DFT results

Ru(0001) (clean surface), surface Ru atom (bonded to 9 Ru, and to Mo of the adsorbate; 0.1 Å above the adsorbate-free surface's top heavy atom) beside the adsorbed product of the step MoF6 → MoF5* + F*, coverage 0.99 × 10¹⁴ cm⁻²; PBEsol ΔSCF on r²SCAN+rVV10 geometries (remark: its lab check passed, but had no case like this; the product may have lower forms); BE(Ru 3d5/2) relative to the Fermi edge with single-line experimental calibration: 279.92 eV; Ru 3d5/2 binding energy shift relative to the substrate peak: -0.07 eV